Simulation summary

| Compound | Case | Functional | Remark | Unit-cell parameter a [Å] | Unit-cell dimension along the c axis [Å] |
|---|---|---|---|---|---|
| held-flat layered hexagonal Al0.75Sc0.25N with 6.25% O substituting on the anion sublattice and 2.08% charge-compensating vacancies on the cation sublattice | epitaxially strained to the (0001) plane of the wurtzite phase at -1% biaxial strain, single Al35Sc12N45O3 SQS | r2SCAN meta-GGA | not checked against measurements | 3.193 | 4.538 |